Simulation summary

* Ca<sub>3</sub>AsClBr<sub>2</sub> [P4/mmm, tetragonal], Sb-for-As substitution, 1 in 4: PET-OMat-S+D3(BJ) (machine-learned potential) substitutional energy 0.81 eV
* Co-Pt-Al compound CoPt<sub>2</sub>Al<sub>4</sub> [R-3m, rhombohedral], neutral native Al interstitial, 28-atom cell: r²SCAN largest displacement of a host atom 0.145 angstrom
* MnSeF [P3m1, trigonal]: LDA magnetic moment 1.33 Bohr magnetons per atom
* Be6NiZn [R-3m], Ga substituting for Be (next to 10 Be, 1 Ni and 3 Zn), 1 in 24: HSE electronic density of states near the Fermi level (within about 0.4 eV) 0.151 states/eV per atom
* Ga<sub>5</sub>N<sub>2</sub>As<sub>2</sub>Sb(11-20) surface [R3m, rhombohedral], 5.6 Å film: TM computed energy gap 0.56 eV
* TaIr4Al5 [P4/mmm]: PET-OMat-S (machine-learned potential) E<sub>form</sub> -0.81 eV atom⁻¹
* Ba2SrMnSO5 [I4mm]: GGA-PBEsol E<sub>form</sub> -2.04 eV atom⁻¹
* Cr3GaC2 [P63/mmc], neutral Ga-on-Cr antisite (6-fold site), 48-atom cell: r²SCAN mean outward relaxation of the nearest neighbours around the defect 0.067 angstrom, largest displacement of a host atom 0.128 angstrom